Simulation summary

Pd2Si (P-62m, #189), dissolved Ni, rich limits set by the pure elements or spontaneous vacancies, ignoring other compounds
functional: optB86b-vdW on r2SCAN geometries
remark: the same calculation in r2SCAN missed its lab check
equilibrium activation energy of diffusion by Pd vacancies, from its most stable site (Pd-rich): 2.92 eV
equilibrium activation energy of diffusion by Pd vacancies, from its most stable site (Si-rich): 1.77 eV